Calculated properties

Formula & Space group & Case & Theory & Remark & Result \\
\hline
Co3NiAg2Sb8 & Cm & - & MACE-MPA-0 (machine-learned potential) & - & bulk modulus 80 GPa \\
theta-MnN & I4/mmm & manganese-site chromium (Cr_{Mn}), 1 in 16 & HSE06 hybrid DFT & - & substitution energy -0.75 eV \\
Au3Ag8 & C2/m & - & DFT (PBEsol) & - & elastic Debye temperature 216.3 K \\
Cs4Cu2SbBi & Amm2 & copper-site zinc (Zn_{Cu}), 12.5% Zn & N12 & doubtful & net spin moment of the cell 0.001 μB; largest spin moment on one atom 0.000 μB \\
Au4Ta & I4/mmm & - & HSE06 hybrid DFT & - & density of states within about 0.4 eV of the Fermi level 0.364 states/eV per atom \\
MoMnCo2 & P4/mmm & Mg substituting for Mn, 1 in 8 & vdW-DF2 & - & density of states within about 0.4 eV of the Fermi level 0.923 states/eV per atom; spin polarisation near the Fermi level -4.77 %; net spin moment of the cell 5.394 μB; largest spin moment on one atom 1.081 μB \\
GePTe3 & P2_1/m & - & r2SCAN+rVV10 & - & formation energy 0.09 eV per atom \\
TlRuOCl4 & - & chlorine-site tellurium (Te_{Cl}) in a sheet, 1 in 16 & DFT (PBEsol) & - & density of states within about 0.4 eV of the Fermi level 0.369 states/eV per atom \\
CrRbCl3 & C2/c & neutral chlorine vacancy (V_{Cl}) (site 3 of 3), 40-atom cell, from the pure elements & DFT (PBEsol) & not the ground state & formation energy 3.04 eV \\
W3TaS5Se3 & P3m1 & neutral tungsten vacancy (V_{W}) (site 1 of 3), 36-atom cell & rVV10 & - & density of states within about 0.4 eV of the Fermi level 0.381 states/eV per atom \\
ZrVSb & - & (100) film, about 8 Å thick (on the ordered crystal's own axes), with P for the outermost Sb & DFT (PBEsol) & doubtful & density of states within about 0.2 eV of the Fermi level 0.863 states/eV per atom; spin polarisation near the Fermi level 9.50 %; largest spin moment on one atom 1.613 μB \\
V3TaNb2C6 & P-1 & Zr substituting for Nb, 1 in 4 & r2SCAN+SOC & doubtful: it includes the strain energy of another functional's geometry & substitution energy -0.49 eV \\
LiLa2FeO6 & R-3 & - & EV93 & not the ground state & computed widest gap near the Fermi level 0.822 eV; computed gap between filled and empty levels 0.822 eV \\
Al5Rh4Ti & P4/mmm & - & r2SCAN meta-GGA & - & lattice constant a 2.957 Å; lattice constant c 15.78 Å; density 7.153 g/cm³; mean distance to the nearest neighbour 2.593 Å; shortest distance between two atoms 2.561 Å \\
Al4GaP2Sb3 & Cm & (010) facet, 4.2 Å film & SevenNet-l3i5 (machine-learned potential) & - & surface energy 0.49 J/m² \\
RaGa2Br6 & R3 & sheet, 2 layers & HSE06+D3(BJ) & - & mean electron effective mass 0.90 electron masses \\